## Co2HfSi2 (space group No. 139), -1.5% biaxial strain in the (100) plane
DFT-LDA results
density of states N(E) averaged over approximately E_F ± 0.2 eV: 0.542 states/eV per atom

## Ni5Ta (space group No. 189)
r²SCAN results
density of states N(E) averaged over approximately E_F ± 0.2 eV: 0.762 states/eV per atom